First-principles data

| formula | case | functional | remark | result |
|---|---|---|---|---|
| α-quartz SiO2(0001) with 9.7 geminal silanols per nm² | etch step (*O)2SiF2 + PF5(g) → (*O)SiF3 + *OPF4 (PF5 breaking the Si-O back bond), 1.44 nm² cell | transition-state theory on rev-vdW-DF2//r2SCAN+rVV10 | r2SCAN+rVV10 missed its lab check on barriers | log10 of the reaction rate per free site in s⁻¹ from the gas phase at 1 Torr and 25 °C -46.8; log10 of the reaction rate per free site in s⁻¹ from the gas phase at 1 Torr and 250 °C -27.1; log10 of the reaction rate per free site in s⁻¹ from the gas phase at 1 Torr and 600 °C -16.4; log10 of the rate constant in s⁻¹ for reaction from the adsorbed state at 25 °C -41.2; log10 of the rate constant in s⁻¹ for reaction from the adsorbed state at 250 °C -19.3; log10 of the rate constant in s⁻¹ for reaction from the adsorbed state at 600 °C -7.7 |
| uncovered (0001) surface of beta-phase Si3N4 | etch step *Si + *NH2 + HCl(g) → *Si-Cl + NH3(g) (HCl turning NH2 into NH3; once the site has reacted with 2 HCl), computational cell spanning 1.50 nm² in the surface plane | transition-state theory on HSE06-D3(BJ)//r2SCAN+rVV10 | not checked against measurements; the products lie above the transition state; the surface is metastable, as it has a lower form | log10 of the reaction rate per free site in s⁻¹ from the gas phase at 1 Torr and 250 °C 4.3; log10 of the reaction rate per free site in s⁻¹ from the gas phase at 1 Torr and 600 °C 3.8; log10 of the rate constant in s⁻¹ for reaction from the adsorbed state at 25 °C 3.8; log10 of the rate constant in s⁻¹ for reaction from the adsorbed state at 250 °C 7.7; log10 of the rate constant in s⁻¹ for reaction from the adsorbed state at 600 °C 9.8 |